Relaxed structures from a DFT study of interstitial H near the interface of Al2SiO5 on GaN(0001)

They can include metastable forms and reference structures, such as a clean host or a free molecule. Learned potentials proposed many of the starting structures, and made any amorphous part.

A periodic cell (Al30Ga75H5N75O76Si15, charge -1), relaxed in r2SCAN:
276
Lattice="11.4785 0 0 -0.4415 11.47 0 0.5053 -0.5656 23.5528" pbc="T T T"
N 4.996 6.286 0.006
N 3.604 0.997 0.116
N 0.475 1.689 0.055
N 2.7 3.986 0.139
N 8.088 5.582 0.096
N 10.288 7.881 0.101
N 7.234 8.624 0.058
N 0.982 10.162 0.107
N 9.37 10.9 0.081
Ga 8.449 0.75 0.465
Ga 5.397 1.528 0.524
Ga 10.693 3.036 0.638
Ga 7.583 3.764 0.553
Ga 4.513 4.53 0.599
Ga 9.882 6.052 0.634
Ga 6.703 6.844 0.643
Ga 3.629 7.521 0.569
Ga 5.831 9.838 0.566
Ga 2.809 10.597 0.562
Ga 2.235 2.23 0.721
Ga 1.437 5.347 0.652
Ga 0.607 8.356 0.688
Ga 8.937 9.109 0.733
Ga -0.336 11.404 0.718
N 8.467 0.708 2.468
N 5.408 1.468 2.505
N 7.603 3.762 2.526
N 5.845 9.896 2.535
N 2.288 2.211 2.649
N 10.69 3 2.595
N 4.517 4.511 2.578
N 1.429 5.306 2.621
N 9.828 6.063 2.595
N 6.731 6.827 2.604
N 3.63 7.574 2.572
N 0.56 8.354 2.636
N 2.767 10.635 2.565
N -0.35 11.405 2.648
N 8.943 9.122 2.654
Ga 6.72 0.201 3.169
Ga 3.647 0.938 3.197
Ga 8.913 2.483 3.167
Ga 5.841 3.247 3.176
Ga 2.752 4.014 3.21
Ga 11.146 4.785 3.221
Ga 8.053 5.544 3.192
Ga 4.954 6.302 3.187
Ga 1.886 7.079 3.244
Ga 10.276 7.841 3.244
Ga 7.155 8.612 3.211
Ga 4.077 9.358 3.183
Ga 1.009 10.141 3.233
Ga 9.349 10.922 3.221
Ga 0.524 1.721 3.259
N 6.724 0.193 5.138
N 8.925 2.475 5.133
N 5.839 3.242 5.139
N 3.635 0.945 5.166
N 0.536 1.711 5.21
N 2.748 4.001 5.175
N 11.142 4.77 5.175
N 8.049 5.536 5.155
N 4.952 6.3 5.151
N 1.872 7.075 5.199
N 10.265 7.844 5.197
N 7.156 8.607 5.168
N 4.074 9.365 5.156
N 0.99 10.14 5.194
N 9.363 10.906 5.175
Ga 11.572 -0.076 5.828
Ga 8.483 0.703 5.795
Ga 5.395 1.465 5.779
Ga 2.313 2.22 5.813
Ga 10.685 2.99 5.792
Ga 7.602 3.747 5.771
Ga 4.514 4.521 5.78
Ga 1.433 5.283 5.797
Ga 9.819 6.049 5.781
Ga 6.711 6.812 5.774
Ga 3.647 7.58 5.798
Ga 0.558 8.358 5.825
Ga 8.923 9.115 5.796
Ga 5.83 9.879 5.793
Ga 2.758 10.632 5.819
N 8.495 0.695 7.748
N 5.383 1.467 7.732
N 10.694 2.983 7.747
N 7.602 3.739 7.728
N 4.504 4.518 7.736
N 1.434 5.28 7.749
N 9.829 6.044 7.727
N 6.705 6.805 7.728
N 3.648 7.571 7.748
N 11.563 -0.088 7.798
N 2.305 2.209 7.788
N 0.566 8.367 7.784
N 8.926 9.104 7.753
N 5.826 9.877 7.751
N 2.749 10.623 7.789
Ga 6.716 0.202 8.348
Ga 8.05 5.54 8.312
Ga 3.641 0.928 8.411
Ga 0.522 1.702 8.394
Ga 8.934 2.479 8.378
Ga 5.822 3.252 8.363
Ga 2.752 4.01 8.392
Ga 11.15 4.766 8.358
Ga 4.945 6.288 8.403
Ga 1.889 7.065 8.381
Ga 10.27 7.831 8.357
Ga 7.153 8.587 8.365
Ga 4.069 9.335 8.426
Ga 9.347 10.875 8.425
Ga 0.989 10.148 8.465
N 8.068 5.548 10.241
N 6.712 0.226 10.274
N 8.945 2.49 10.342
N 5.812 3.263 10.31
N 11.163 4.755 10.312
N 1.894 7.057 10.314
N 10.297 7.813 10.293
N 7.141 8.57 10.307
N 3.638 0.917 10.385
N 0.501 1.692 10.362
N 2.739 4.006 10.363
N 4.936 6.262 10.364
N 4.067 9.302 10.38
N 9.306 10.858 10.406
N 0.977 10.178 10.478
Ga 5.403 1.465 10.938
Ga 2.286 2.206 10.888
Ga 7.593 3.792 10.854
Ga 1.431 5.306 10.948
Ga 9.826 6.042 10.852
Ga 6.714 6.781 10.896
Ga 0.573 8.328 10.918
Ga 5.841 9.884 10.9
Ga 11.483 -0.067 11.048
Ga 8.439 0.712 10.969
Ga 10.697 3.003 10.975
Ga 4.499 4.507 11.04
Ga 8.907 9.018 11.008
Ga 3.632 7.527 11.108
Ga 2.81 10.592 11.113
H 9.028 8.658 12.486
O 6.004 10.339 12.612
O 7.558 3.822 12.702
O 9.784 5.662 12.698
O 6.842 6.411 12.683
O 0.928 8.199 12.715
O 8.351 1.077 12.841
O 5.459 1.797 12.801
O 2.234 2.078 12.752
O 1.183 5.447 12.848
O 11.08 0.359 12.904
O 11.101 3.142 12.882
O 4.174 4.141 12.903
O 3.561 7.081 12.884
O 3.303 10.439 12.878
Al 7.112 2.251 13.418
Al 0.613 1.759 13.515
Al 11.139 4.82 13.468
Al 8.183 5.424 13.504
Al 3.869 2.212 13.601
Al 2.172 6.616 13.794
Al 9.501 0.166 13.898
O 8.129 10.077 14.014
Si 6.443 10.065 14.101
Si 0.542 8.809 14.154
Al 6.359 7.035 14.299
Si 4.301 4.731 14.437
O 1.329 10.189 14.429
Si 2.866 10.778 14.377
O 10.488 8.886 14.471
O 8.132 7.041 14.626
O 5.925 8.637 14.628
O 3.457 0.877 14.654
O 5.578 5.573 14.834
O 8.713 4.465 14.877
Al 8.837 8.637 14.875
O 1.145 7.514 15.028
O 7.115 2.365 15.091
O 4.112 3.222 15.128
O 2.96 5.467 15.062
O 6.465 -0.3 15.167
O 0.774 1.678 15.185
O 11.171 5.206 15.237
O 9.714 0.717 15.486
O 3.543 10.246 15.832
Si 9.741 4.717 16.018
Al 0.088 6.71 16.378
O 8.636 9.275 16.434
Al 1.051 0.795 16.583
Si 6.672 2.41 16.587
Al 5.607 -0.4 16.66
Al 3.624 2.356 16.738
O 5.305 1.487 16.844
O 10.093 3.318 16.816
O 1.766 3.468 16.93
Al 2.788 4.994 16.939
O 9.688 6.076 16.937
O 0.76 10.545 16.866
Al 9.489 1.344 17.033
O 6.589 3.868 17.215
O 2.682 0.942 17.297
O 1.484 6.157 17.287
O 11.147 8.108 17.327
Al 2.637 10.6 17.381
O 7.771 1.592 17.548
O 3.944 6.566 17.549
Al 11.705 3.224 17.675
O 3.994 3.834 17.741
O 6.733 6.792 17.668
O 6.525 10.126 17.771
O 11.307 1.367 17.89
Si 0.368 9.368 17.937
Si 8.144 9.711 17.856
Al 8.433 6.737 18.21
O 2.009 9.007 18.177
O 4.187 10.764 18.207
O 9.339 -0.264 18.287
Al 2.459 7.272 18.317
Si 5.331 6.86 18.448
Al 5.542 4.044 18.593
O 8.442 8.44 18.823
O 11.289 4.15 19.07
O 4.935 8.254 19.202
Al 5.41 10.005 19.209
O 11.16 10.105 19.15
Al 10.765 0.111 19.295
O 8.82 5.349 19.28
Al 7.532 1.708 19.415
O 9.137 2.595 19.466
O 5.414 5.568 19.493
O 6.184 2.792 19.645
Si 9.769 4.132 19.649
O 2.206 6.588 19.8
O 6.987 0.068 19.992
O 10.662 0.949 20.894
O 5.278 9.927 21.064
O 1.55 -0.396 21.175
O 7.668 1.968 21.345
O 1.423 2.623 21.325
O 10.172 3.878 21.272
O 9.412 7.328 21.334
O 6.367 7.471 21.34
O 7.976 9.844 21.326
O 4.608 2.728 21.439
Si 2.408 6.525 21.42
Al 9.444 2.198 21.518
Si 6.253 2.948 21.522
O 6.764 4.476 21.487
O 2.289 4.816 21.47
Al 5.703 5.841 21.5
O 0.373 6.183 21.472
O 4.101 6.567 21.512
O 2.631 8.332 21.459
O 0.19 8.797 21.545
Si 6.673 10.761 21.48
Al 0.499 4.345 21.632
Al 4.577 8.328 21.581
Al 0.835 1.029 21.738
Al 7.932 8.131 21.705
Al 3.038 3.294 21.836
Si 10.902 7.435 21.892
Si 1.654 9.662 21.858
H 3.03 10.363 21.948
H 8.56 5.038 22.628
H 9.939 10.235 22.618
H 4.034 0.388 22.65
N 7.141 -0.341 23.246
N 9.469 1.968 23.422
N 6.332 2.713 23.428
N 11.691 4.219 23.547
N 2.339 6.538 23.48
N 4.614 8.732 23.5

A periodic cell (Al30Ga75H5N75O76Si15, charge -1), relaxed in r2SCAN:
276
Lattice="11.4785 0 0 -0.4415 11.47 0 0.5053 -0.5656 23.5528" pbc="T T T"
N 3.615 0.931 0.02
N 4.917 6.293 0.013
N 1.038 10.12 0.028
N 0.485 1.656 0.068
N 2.677 3.972 0.085
N 8.062 5.503 0.078
N 10.3 7.819 0.062
N 7.245 8.498 0.117
N 9.42 10.824 0.13
Ga 5.426 1.484 0.465
Ga 7.569 3.678 0.518
Ga 3.61 7.567 0.517
Ga 8.508 0.675 0.59
Ga 10.666 2.981 0.614
Ga 4.479 4.517 0.605
Ga 1.38 5.29 0.604
Ga 9.861 5.972 0.593
Ga 5.884 9.792 0.583
Ga 2.849 10.567 0.585
Ga 2.257 2.195 0.681
Ga 6.667 6.746 0.663
Ga 0.589 8.328 0.659
Ga 8.948 9.035 0.742
Ga -0.297 11.361 0.712
N 8.482 0.659 2.542
N 5.403 1.424 2.47
N 7.596 3.711 2.513
N 3.601 7.564 2.532
N 5.85 9.853 2.547
N 2.292 2.181 2.61
N 10.679 2.963 2.576
N 4.492 4.487 2.574
N 1.407 5.284 2.568
N 9.812 6.019 2.561
N 6.707 6.77 2.613
N 0.552 8.325 2.593
N 2.761 10.61 2.552
N -0.34 11.361 2.636
N 8.944 9.073 2.658
Ga 6.709 0.165 3.18
Ga 3.648 0.918 3.189
Ga 0.522 1.69 3.235
Ga 8.907 2.453 3.187
Ga 5.827 3.211 3.154
Ga 2.731 3.988 3.192
Ga 11.128 4.748 3.204
Ga 8.036 5.491 3.186
Ga 4.921 6.278 3.18
Ga 1.872 7.049 3.223
Ga 10.268 7.789 3.235
Ga 7.152 8.56 3.213
Ga 4.076 9.33 3.184
Ga 1.008 10.104 3.236
Ga 9.362 10.867 3.244
N 6.704 0.168 5.142
N 8.909 2.45 5.144
N 5.817 3.215 5.123
N 8.03 5.508 5.148
N 4.926 6.279 5.14
N 4.058 9.34 5.149
N 3.618 0.92 5.154
N 0.52 1.685 5.186
N 2.721 3.978 5.152
N 11.124 4.744 5.154
N 1.85 7.048 5.172
N 10.25 7.811 5.183
N 7.142 8.576 5.165
N 0.976 10.108 5.185
N 9.351 10.872 5.187
Ga 11.559 -0.1 5.827
Ga 8.465 0.675 5.802
Ga 5.378 1.441 5.784
Ga 2.292 2.197 5.804
Ga 10.671 2.965 5.79
Ga 7.578 3.722 5.772
Ga 4.491 4.496 5.767
Ga 1.41 5.259 5.791
Ga 9.799 6.018 5.779
Ga 6.689 6.787 5.776
Ga 3.622 7.556 5.795
Ga 0.538 8.326 5.822
Ga 8.905 9.081 5.806
Ga 5.818 9.852 5.793
Ga 2.742 10.608 5.82
N 5.358 1.447 7.736
N 10.668 2.968 7.741
N 7.572 3.724 7.726
N 4.475 4.5 7.722
N 1.405 5.264 7.737
N 9.801 6.024 7.72
N 6.676 6.797 7.731
N 3.616 7.552 7.736
N 5.807 9.861 7.743
N 11.534 -0.101 7.786
N 8.463 0.679 7.755
N 2.274 2.194 7.774
N 0.534 8.341 7.773
N 8.894 9.085 7.761
N 2.719 10.601 7.784
Ga 8.021 5.528 8.312
Ga 6.687 0.178 8.372
Ga 3.608 0.914 8.402
Ga 0.493 1.687 8.396
Ga 8.907 2.466 8.381
Ga 5.792 3.238 8.365
Ga 2.722 3.996 8.389
Ga 11.124 4.751 8.364
Ga 4.913 6.271 8.402
Ga 1.862 7.047 8.386
Ga 10.237 7.812 8.361
Ga 7.119 8.58 8.397
Ga 4.057 9.314 8.417
Ga 9.319 10.862 8.429
Ga 0.948 10.124 8.454
N 8.033 5.549 10.236
N 6.672 0.208 10.305
N 8.91 2.489 10.344
N 5.777 3.258 10.31
N 11.131 4.753 10.312
N 1.86 7.047 10.314
N 10.249 7.807 10.292
N 3.592 0.907 10.37
N 0.46 1.686 10.357
N 2.701 3.997 10.352
N 4.898 6.253 10.357
N 7.095 8.582 10.351
N 4.058 9.288 10.351
N 9.267 10.863 10.403
N 0.907 10.155 10.453
Ga 5.356 1.46 10.934
Ga 2.243 2.201 10.886
Ga 7.559 3.798 10.851
Ga 9.791 6.037 10.861
Ga 6.673 6.775 10.901
Ga 0.529 8.306 10.924
Ga 8.403 0.716 10.982
Ga 10.663 3.005 10.988
Ga 4.458 4.503 11.048
Ga 1.4 5.294 10.973
Ga 8.877 9.025 11.018
Ga 5.79 9.891 11.007
Ga 2.747 10.562 11.027
Ga 11.438 -0.065 11.065
Ga 3.599 7.531 11.111
H 9.033 8.751 12.511
O 2.163 2.076 12.739
O 7.534 3.839 12.698
O 9.75 5.691 12.704
O 6.786 6.394 12.682
O 0.795 8.051 12.724
O 3.124 10.171 12.744
O 5.87 10.386 12.739
O 5.394 1.804 12.789
O 10.982 0.409 12.903
O 8.268 1.083 12.854
O 11.047 3.165 12.885
O 4.106 4.147 12.888
O 1.166 5.412 12.87
O 3.527 7.063 12.88
Al 7.04 2.279 13.39
Al 0.549 1.781 13.529
Al 11.094 4.84 13.502
Al 8.157 5.421 13.532
Al 3.785 2.105 13.613
Al 2.116 6.65 13.791
Al 9.424 0.201 13.931
Si 0.401 8.758 14.127
O 8.06 10.099 14.087
Si 6.354 10.091 14.228
O 1.011 10.246 14.159
Si 2.651 10.595 14.21
Al 6.254 6.994 14.287
Si 4.211 4.689 14.427
O 3.401 0.669 14.487
O 10.371 8.643 14.538
O 8.023 6.957 14.66
O 5.931 8.611 14.679
O 5.503 5.515 14.843
O 8.838 4.449 14.856
Al 8.697 8.574 14.894
O 6.991 2.519 15.045
O 3.977 3.163 15.095
O 2.919 5.49 15.097
O 1.149 7.575 15.059
O 0.791 1.807 15.198
O 11.222 5.28 15.271
O 6.442 -0.316 15.369
O 9.69 0.826 15.487
O 3.174 9.837 15.526
Si 9.806 4.771 16.042
Al 0.099 6.816 16.42
Al 1.116 0.837 16.535
O 8.544 9.159 16.474
Si 6.706 2.592 16.572
O 0.717 10.586 16.735
Al 3.622 2.483 16.814
O 5.329 1.739 16.932
O 10.171 3.41 16.884
Al 6.196 0.045 17.044
Al 2.817 5.125 16.965
O 9.706 6.138 16.957
Al 9.508 1.349 17.094
O 1.871 3.517 17.085
Al 2.802 10.561 17.066
O 2.783 0.934 17.165
O 6.825 4.01 17.267
O 7.676 1.45 17.384
O 1.47 6.216 17.409
O 11.217 8.189 17.437
O 4.134 4.038 17.645
Al 0.289 3.243 17.741
O 3.898 6.723 17.687
O 6.72 6.862 17.845
O 11.4 1.412 17.88
Si 0.468 9.5 17.914
Si 8.309 9.652 17.938
O 4.354 10.71 17.887
O 2.099 9.134 18.108
O 6.751 10.185 18.055
O 9.532 -0.306 18.168
Al 8.473 6.702 18.272
Al 2.392 7.404 18.422
Al 5.654 4.209 18.567
Si 5.293 6.972 18.572
O 8.636 8.387 18.893
O 9.124 2.45 19.213
O 11.331 4.046 19.236
Al 5.376 10.084 19.176
O 11.381 10.249 19.195
Al 10.848 0.177 19.259
H 6.23 0.526 19.255
O 8.834 5.23 19.256
O 4.912 8.362 19.372
Al 7.451 1.66 19.53
O 6.217 2.96 19.627
Si 9.717 3.958 19.634
O 5.315 5.656 19.575
O 2.067 7.061 20.043
O 8.296 0.324 20.601
O 10.813 0.923 20.879
O 5.675 10.181 20.966
O 10.063 3.629 21.244
O 2.373 4.746 21.232
O 1.768 -0.36 21.324
O 1.459 2.578 21.299
O 9.424 7.115 21.33
O 3.043 9.237 21.31
O 7.63 2.322 21.357
O 4.607 2.678 21.396
O 6.336 7.523 21.368
Al 9.342 1.876 21.499
Si 6.204 3.091 21.489
Al 0.408 4.166 21.461
O 6.63 4.63 21.543
Al 5.562 5.95 21.547
O 0.351 5.998 21.456
Si 2.37 6.362 21.465
O 3.996 6.787 21.527
Al 4.68 8.533 21.474
O 0.296 8.61 21.462
O 8.243 9.591 21.545
Si 7.129 10.721 21.59
Al 0.88 1.01 21.764
Al 3.055 3.248 21.788
Al 7.967 7.927 21.787
Si 1.575 9.606 21.797
Si 10.914 7.277 21.858
H 4.059 0.358 22.553
H 8.516 4.95 22.61
H 9.882 10.178 22.664
N 7.278 -0.406 23.326
N 9.451 1.843 23.429
N 6.283 2.713 23.444
N 2.296 6.516 23.367
N 11.666 4.143 23.46
N 4.665 8.771 23.465

A periodic cell (Al30Ga75H5N75O76Si15, charge -1), relaxed in r2SCAN:
276
Lattice="11.4785 0 0 -0.4415 11.47 0 0.5053 -0.5656 23.5528" pbc="T T T"
N 0.503 1.671 0.027
N 1.003 10.129 0.034
N 3.607 0.887 0.08
N 8.09 5.549 0.078
N 10.286 7.843 0.062
N 7.246 8.617 0.065
N 9.398 10.874 0.084
Ga 8.461 0.714 0.505
Ga 5.391 1.475 0.54
Ga 1.475 5.265 0.548
Ga 3.66 7.525 0.539
Ga 2.295 2.229 0.616
Ga 10.712 2.989 0.635
Ga 7.604 3.725 0.567
Ga 4.538 4.503 0.554
Ga 9.9 5.998 0.6
Ga 6.712 6.829 0.621
Ga 0.588 8.329 0.649
Ga 5.851 9.837 0.573
Ga 2.825 10.537 0.591
Ga 8.953 9.082 0.723
Ga -0.305 11.394 0.696
N 8.482 0.68 2.493
N 5.413 1.433 2.519
N 7.623 3.737 2.536
N 4.529 4.492 2.548
N 1.452 5.283 2.542
N 3.632 7.555 2.539
N 5.856 9.874 2.544
N 2.31 2.199 2.578
N 10.707 2.968 2.589
N 9.843 6.033 2.567
N 6.743 6.804 2.587
N 0.572 8.326 2.588
N 8.962 9.097 2.644
N 2.766 10.605 2.563
N -0.328 11.377 2.623
Ga 6.729 0.177 3.183
Ga 3.646 0.923 3.181
Ga 0.557 1.7 3.227
Ga 8.931 2.46 3.174
Ga 5.849 3.225 3.159
Ga 2.768 3.993 3.173
Ga 11.17 4.76 3.185
Ga 8.066 5.521 3.181
Ga 4.962 6.279 3.161
Ga 1.896 7.045 3.209
Ga 10.287 7.808 3.224
Ga 7.169 8.588 3.203
Ga 4.089 9.332 3.179
Ga 1.014 10.108 3.228
Ga 9.37 10.896 3.218
N 6.733 0.175 5.147
N 8.937 2.457 5.136
N 5.846 3.227 5.127
N 2.755 3.983 5.145
N 11.157 4.754 5.146
N 8.061 5.52 5.145
N 4.959 6.285 5.13
N 4.081 9.345 5.149
N 3.637 0.926 5.152
N 0.552 1.689 5.185
N 1.878 7.054 5.168
N 10.278 7.822 5.178
N 7.168 8.589 5.162
N 0.996 10.115 5.183
N 9.377 10.886 5.171
Ga 11.585 -0.093 5.822
Ga 8.496 0.684 5.794
Ga 5.399 1.451 5.77
Ga 2.322 2.206 5.801
Ga 10.702 2.973 5.774
Ga 7.609 3.731 5.763
Ga 4.52 4.505 5.763
Ga 1.443 5.264 5.781
Ga 9.832 6.028 5.769
Ga 6.719 6.793 5.763
Ga 3.651 7.559 5.786
Ga 0.567 8.334 5.817
Ga 8.937 9.094 5.79
Ga 5.838 9.859 5.79
Ga 2.763 10.615 5.811
N 8.502 0.683 7.747
N 5.386 1.457 7.724
N 10.701 2.972 7.733
N 7.607 3.727 7.722
N 4.507 4.506 7.722
N 1.44 5.269 7.736
N 9.836 6.031 7.718
N 6.709 6.791 7.718
N 3.648 7.558 7.738
N 8.936 9.088 7.748
N 5.829 9.863 7.748
N 11.569 -0.101 7.794
N 2.309 2.199 7.777
N 0.573 8.352 7.776
N 2.751 10.611 7.782
Ga 6.72 0.193 8.341
Ga 8.056 5.527 8.308
Ga 3.646 0.918 8.405
Ga 0.526 1.692 8.387
Ga 8.941 2.469 8.374
Ga 5.826 3.243 8.359
Ga 2.756 4 8.384
Ga 11.157 4.753 8.352
Ga 4.948 6.276 8.394
Ga 1.894 7.051 8.383
Ga 10.279 7.817 8.358
Ga 7.159 8.573 8.357
Ga 4.07 9.322 8.423
Ga 9.35 10.862 8.425
Ga 0.994 10.132 8.466
N 8.071 5.541 10.238
N 6.71 0.224 10.267
N 8.948 2.486 10.34
N 5.814 3.26 10.309
N 11.165 4.748 10.306
N 1.896 7.047 10.319
N 10.307 7.807 10.299
N 7.141 8.562 10.297
N 3.641 0.912 10.378
N 0.5 1.686 10.355
N 2.738 4 10.356
N 4.936 6.257 10.355
N 4.064 9.295 10.38
N 9.3 10.851 10.409
N 0.978 10.166 10.486
Ga 5.407 1.463 10.942
Ga 2.286 2.199 10.877
Ga 7.595 3.787 10.863
Ga 9.829 6.034 10.853
Ga 6.714 6.774 10.892
Ga 0.582 8.317 10.941
Ga 5.842 9.877 10.885
Ga 11.48 -0.072 11.042
Ga 8.431 0.714 10.975
Ga 10.699 3.001 10.978
Ga 4.498 4.505 11.039
Ga 1.43 5.294 10.957
Ga 8.906 9.009 11.006
Ga 3.637 7.518 11.112
Ga 2.813 10.592 11.117
H 9.004 8.622 12.479
O 5.991 10.336 12.596
O 2.228 2.07 12.742
O 7.561 3.83 12.711
O 9.783 5.665 12.7
O 6.829 6.412 12.681
O 0.966 8.184 12.75
O 8.322 1.096 12.849
O 5.452 1.813 12.804
O 11.065 0.368 12.889
O 11.099 3.151 12.887
O 4.152 4.17 12.897
O 1.171 5.452 12.856
O 3.558 7.079 12.891
O 3.294 10.486 12.889
Al 0.605 1.759 13.508
Al 7.094 2.275 13.462
Al 11.13 4.827 13.495
Al 8.18 5.434 13.506
Al 3.858 2.229 13.587
Al 2.141 6.651 13.788
Al 9.489 0.182 13.88
O 8.126 10.09 13.988
Si 6.44 10.082 14.085
Si 0.547 8.82 14.18
Al 6.346 7.047 14.296
Si 4.267 4.762 14.438
O 10.484 8.906 14.437
O 1.333 10.199 14.448
Si 2.864 10.806 14.395
O 8.126 7.045 14.612
O 5.93 8.656 14.624
O 3.457 0.909 14.678
O 5.546 5.601 14.841
Al 8.833 8.642 14.838
O 8.725 4.493 14.888
O 6.464 -0.266 15.135
O 7.038 2.499 15.132
O 4.085 3.239 15.095
O 2.923 5.494 15.08
O 1.133 7.529 15.072
O 0.771 1.65 15.17
O 11.164 5.244 15.267
O 9.671 0.773 15.452
O 3.549 10.274 15.843
Si 9.738 4.75 16.043
Al 0.083 6.746 16.444
O 8.639 9.265 16.4
Al 5.628 -0.398 16.649
Al 1.063 0.852 16.611
Si 6.628 2.481 16.647
Al 3.676 2.327 16.668
O 5.303 1.478 16.835
O 10.04 3.352 16.863
O 1.602 3.534 16.915
Al 2.685 4.981 16.932
O 0.768 10.593 16.898
Al 9.458 1.359 17.01
O 9.687 6.096 16.985
O 2.693 0.986 17.31
O 6.449 3.851 17.416
O 1.456 6.194 17.421
O 11.138 8.165 17.362
Al 2.655 10.63 17.405
O 7.755 1.613 17.534
O 3.906 3.842 17.636
Al 11.626 3.242 17.746
O 3.902 6.606 17.708
O 6.726 6.83 17.664
O 6.523 10.122 17.718
Si 8.137 9.702 17.815
O 11.274 1.387 17.893
Si 0.385 9.415 17.969
O 9.349 -0.276 18.224
Al 8.409 6.731 18.248
O 2.014 9.034 18.199
O 4.211 10.782 18.213
Si 5.353 6.889 18.494
Al 2.43 7.3 18.47
Al 5.288 3.965 18.801
O 8.439 8.457 18.812
O 11.249 4.112 19.186
Al 5.457 10.059 19.222
O 11.216 10.17 19.206
Al 10.731 0.13 19.26
O 8.788 5.331 19.331
O 5.011 8.296 19.279
Al 7.505 1.691 19.39
O 9.101 2.552 19.491
O 5.469 5.612 19.538
O 6.117 2.674 19.722
Si 9.708 4.096 19.722
O 7.083 0.017 19.912
H 3.912 3.759 20.076
O 2.051 6.917 20.071
O 10.696 0.888 20.9
O 5.356 10.018 21.102
O 1.464 2.558 21.216
O 1.752 -0.403 21.278
O 10.092 3.772 21.332
O 9.364 7.364 21.302
O 7.661 1.812 21.387
O 11.611 5.971 21.431
O 6.372 7.47 21.365
O 0.25 8.617 21.449
O 2.94 8.997 21.363
O 8.042 9.89 21.362
Al 9.432 2.094 21.549
Al 3.215 3.192 21.505
O 6.545 4.322 21.526
O 2.24 4.745 21.451
Al 5.689 5.828 21.469
Si 2.465 6.349 21.515
O 4.083 6.649 21.492
Al 4.637 8.416 21.528
Si 6.748 10.835 21.485
O 4.67 2.118 21.643
Si 6.193 2.739 21.575
Al 0.469 4.215 21.581
Al 0.885 1.002 21.715
Al 7.916 8.174 21.72
Si 10.851 7.304 21.847
Si 1.533 9.567 21.808
H 4.129 0.395 22.612
H 8.573 4.983 22.611
H 9.901 10.234 22.617
N 7.178 -0.359 23.284
N 9.485 1.914 23.448
N 2.328 6.545 23.373
N 6.369 2.654 23.493
N 3.272 3.405 23.513
N 11.708 4.154 23.524
N 5.503 5.716 23.537
N 4.642 8.723 23.5
